Calculated properties

alpha-Bi2Se3, copper interstitial / HSE06 / distance from the Cu atom to its nearest neighbour, Se (charge +1): 2.40 Å
beta-Ga2O3, oxygen vacancy adjacent to carbon incorporated on the oxygen sublattice, charge -1, spin 1/2, on the O site with 3 Ga at a mean 1.91 Å and the O site with 4 Ga at a mean 2.01 Å, about Cs symmetry, nucleus: O with 3 Ga at 1.83 to 1.93 Å, 1.86 Å from the atom with the most spin, mean of 2 alike / r2SCAN on HSE06 geometries (remark: this charge is never the stable one; in a test radical the isotropic part was over 25% off the all-electron value) / isotropic ¹⁷O hyperfine coupling a: -56.4 MHz / axial ¹⁷O hyperfine coupling b (A∥ = a + 2b): -11.1 MHz
amorphous indium gallium zinc oxide with an atomic ratio of In:Ga:Zn = 10:1:1, Zn atom (bonded to 5 O at 2.01 to 2.44 Å), quenched, defect-free, sample ID 6 / LAK on r2SCAN geometries (remark: such values missed their lab check; a learned potential made the glass) / quadrupole coupling C_Q of ⁶⁷Zn: -16.6 MHz
NH3-promoted aqueous-phase hydrolysis of the Si-O linkage in the Si(OH)F2-OSi(OH)3 cluster representing SiO2, 3 additional explicit water molecules, 1 M etchant, associative mechanism / ωB97M-V/SMD//B3LYP-D4 (remark: this method missed its lab check) / Gibbs energy of the reactant complex relative to the separated reactants (25 °C): -13.6 kJ/mol / Gibbs energy of the first transition state relative to the separated reactants (Si-O forms and H transfer, 25 °C): 14.0 kJ/mol / Gibbs energy of the intermediate relative to the separated reactants (adduct, 25 °C): -32.3 kJ/mol / Gibbs energy of the second transition state relative to the separated reactants (Si-O breaks, 25 °C): 24.4 kJ/mol / Gibbs energy of the product complex relative to the separated reactants (25 °C): -2.2 kJ/mol
alpha-Al2O3 [R-3c], germanium incorporated on the aluminum sublattice adjacent to carbon incorporated on the oxygen sublattice, charge +1, C1 symmetry, local vibrational mode: the only one / PBEsol at r2SCAN's lattice (remark: its lab check passed, but had no case like this; may lie within the host's longitudinal optical band) / harmonic wavenumber: 906 cm-1
monoclinic HfO2 [P2_1/c], tantalum incorporated on the hafnium sublattice adjacent to barium incorporated on the hafnium sublattice, charge -2, spin 1/2, about C1 symmetry, nucleus: Hf with 7 O at 2.04 to 2.23 Å, 3.38 Å from the atom with the most spin / HSE06 / net spin on the atom (in its Voronoi cell): 0.007 electrons / net s spin on the atom (in its PAW sphere): 0.001 electrons / net d spin on the atom (in its PAW sphere): 0.006 electrons
clean m-ZrO2(-111), F atom (bonded to C, and to Zr of the surface; F-C 1.44 Å, F-surface Zr 2.56 Å; one of 2 alike) of intact adsorbed hexafluorobutadiene, areal coverage of 0.75 per square nanometer / r2SCAN ΔSCF on r2SCAN+rVV10 geometries (remark: its lab check passed, but had no case like this; at best metastable, as a reacted form is lower) / core-level F 1s binding energy (from the vacuum level of the adsorbate-free surface, calibrated to one measured line): 691.77 eV
aqueous reaction CH3C(O)OOH + H12OSi6 (SMILES O[SiH]1[SiH2][SiH2][SiH2][SiH2][SiH2]1) → CH3COOH + H12O2Si6 (SMILES O[SiH]1O[SiH2][SiH2][SiH2][SiH2][SiH2]1), undissociated species, c = 1 mol/L, pure H2O as implicit solvent only / ωB97M-V/C-PCM//B3LYP-D4 (remark: checked against only a few measurements) / Gibbs energy of reaction at 25 °C: -516.9 kJ/mol
one Nb atom replacing an Co atom in the topmost plane of the spin-polarized, ferromagnetic Co(0001) surface / RPBE on rescaled rev-vdW-DF2 geometries (remark: the same calculation in rev-vdW-DF2 missed its lab check on pure metals) / substitution energy (Nb taken from solid Nb, Co returned to ferromagnetic solid Co): 0.18 eV / segregation energy (from the like site 4.0 Å deep, negative if this site is favored): -0.07 eV
ZrC [Fm-3m], Ir migration by the vacancy mechanism, on C's site, paired with a vacancy of C / RPBE on r2SCAN geometries (remark: the same calculation in r2SCAN missed its lab check) / activation energy of diffusion at a fixed vacancy concentration: 2.07 eV
amorphous indium gallium zinc oxide with an atomic ratio of In:Ga:Zn = 1:3:6, In atom (bonded to 5 O and 1 H; to 5 O without the defect; 1.91 Å from the defect) at an O vacancy holding two H (charge 0; as two H on metals; the missing O was bonded to 1 Ga and 3 Zn; nearest metals Ga at 1.6 Å, Zn at 2.1 Å, Zn at 2.2 Å, Zn at 2.7 Å and Zn at 3.4 Å) / HSE06 on r2SCAN geometries (remark: such values missed their lab check, which had only other elements; a learned potential made the glass; the sign means little, as η is near 1) / quadrupole coupling C_Q of ¹¹⁵In: -123 MHz
polar orthorhombic (Pca21) Hf0.5Zr0.5O2 with Ga on 12.5% of the cation sites and compensating vacancies on 3.12% of the O sites, (001) layer under equibiaxial strain of 0%, one Hf14Zr14Ga4O62 special quasi-random cell, domain-wall-free switching through Pbcm with oxygen displaced across the cation layers / r²SCAN (remark: the same calculation in r2SCAN+rVV10 missed its lab check; includes an atom's hop to another site; real films switch at far lower fields) / intrinsic coercive field from the path's steepest slope (forward): 18.3 MV/cm / intrinsic coercive field from the path's steepest slope (backward): 13.9 MV/cm